DFT results

Compound  Case  Functional  Remark  Core-level Hf 4f7/2 binding energy (from the vacuum level of the adsorbate-free surface, calibrated to one measured line) [eV]
hydroxylated monoclinic HfO2(-111) surface (2.3 terminal OH/nm², 2.3 bridging OH/nm²)  surface Hf atom (bonded to 6 O, and to O of the adsorbate; 2.0 Å below the adsorbate-free surface's top heavy atom; one of 2 alike) beside intact adsorbed Hf(OMe)4, coverage 0.76 per nm²  r²SCAN ΔSCF on r²SCAN+rVV10 geometries  its lab check passed, but had no case like this; its calibration, in a metal, may not carry over; a bond of the surface opens; less sure for a transition metal in a compound  21.37